DFT results

rev-vdW-DF2//r2SCAN+rVV10 predicts that the ligand transfer F* + Al(CH3)3 → CH3* + AlF(CH3)2, which hands CH3 to a top Hf atom (originally bonded to 6 F) on amorphous HfF4 (1.39 nm² cell) (remark: not checked against measurements; one site of one small amorphous model) has an energy of the most strongly bound state found (relative to the separated reactants) of -1.40 eV and a reaction energy (from the most strongly bound state found to the separated products) of 1.56 eV.
r2SCAN+rVV10 gives the ligand transfer F* + Ga(CH3)3 → CH3* + GaF(CH3)2, which hands CH3 to a top Zr atom (originally bonded to 6 F) on β-ZrF4(-111) slab (A = 1.80 nm² per surface cell) (remark: not checked against measurements) an energy of the most strongly bound state found (relative to the separated reactants) of -0.89 eV and a reaction energy (from the most strongly bound state found to the separated products) of 1.99 eV.